First-principles data

Cu2InGaO4 in P-3m1, no. 164 by GGA-PBE => formation energy -1.2 eV atom⁻¹
W3CP2 in R32, no. 155 by BLYP => formation energy 0.0 eV atom⁻¹
alpha-titanium aluminum carbide 312 by r²SCAN => formation energy -0.9 eV atom⁻¹
molybdenum mononitride in P63/mmc, no. 194 by PET-OMat-S (machine-learned potential) => formation energy -0.5 eV atom⁻¹ [experiment: MoN (phase not stated): formation enthalpy = -17 kcal/mol]